Calculated properties

AlCl3/MgO(100) adsorption system with a bare substrate, molecular adsorption, coverage 0.71 nm⁻²; r²SCAN+rVV10 (remark: not checked against measurements; counts from the monomer, though the vapour can be largely dimers); E<sub>ads</sub> (negative for stable adsorption): -2.90 eV
Si, Re at an interstitial site (Re<sub>i</sub>), charge state -1, S = 1, approximately T<sub>d</sub> symmetry; DD-PBE0 on HSE06 geometries (remark: sensitive to the k-mesh); combined contribution of all rhenium atoms to the net spin magnetisation: 0.45 electrons; combined contribution of all silicon atoms to the net spin magnetisation: 1.55 electrons